| crystal | symmetry | method | result |
|---|---|---|---|
| rhombohedral Hf3Zr4TaN8 | R-3m, #166 | DFT-r2SCAN | color coordinate L* 96; CIELAB a* -1; CIELAB b* 7; chroma C* 7 |
| rhombohedral CaIn12Sn6 | R-3, #148 | DFT-r2SCAN | Sn 5p orbital occupancy per atom 2.5; normalized first moment of the occupied Sn 5p projected density of states about EF -2.71 eV |
| monoclinic Ba2UNpS6 | P21/c, #14 | r2SCAN+rVV10 | spin splitting between the valence band edges 1.51 eV; fully spin-polarised energy range at the bottom of the conduction band 0.73 eV |
| cubic Ni3Ir | Pm-3m, #221 | DFT-r2SCAN | ε″ (interband, 0.5 eV) 84; ε″ (interband, 0.75 eV) 49; ε″ (interband, 1 eV) 47; ε″ (interband, 1.25 eV) 44; ε″ (interband, 1.5 eV) 33; ε″ (interband, 2 eV) 26 |
| monoclinic Ca2Ir2InGa3 | Cm, #8 | DFT-r2SCAN | N(EF) including spin-orbit coupling 0.50 per eV per atom |
| monoclinic Ba2ZnBiP | P21/m, #11 | r2SCAN+rVV10 | average QTAIM charge of Ba 1.33 e; average QTAIM charge of Zn 0.13 e; average QTAIM charge of Bi -1.23 e; average QTAIM charge of P -1.55 e |
| cubic Fe2Pt2O7 | Fd-3m, #227 | r2SCAN+U | bulk/shear modulus ratio 2.08; vl 6.49 km/s; sound velocity vT (shear mode) 3.51 km/s; Debye-averaged speed of sound 3.92 km/s; Debye temperature 534 K; κL,min 1.6 W/(m K) |
| TaCu2Zn | P4mm | DFT-r2SCAN | ε″ (interband, 3 eV) 15; ε″ (interband, 5 eV) 8.6 |